DFT results

1. monoclinic HfO2 (P21/c), Sn on Hf's site next to Ti on Hf's site, charge -1, spin 1/2, about C1 symmetry, nucleus: O with 3 Hf at 2.12 to 2.21 Å and 1 Ti at 2.19 Å, 2.19 Å from the atom with the most spin: PBEsol on HSE06 geometries isotropic ¹⁷O hyperfine coupling a 2.85 MHz, axial ¹⁷O hyperfine coupling b (A∥ = a + 2b) -2.33 MHz, quadrupole coupling eQVzz/h of ¹⁷O -0.68 MHz, net spin on the atom (in its Voronoi cell) 0.019 electrons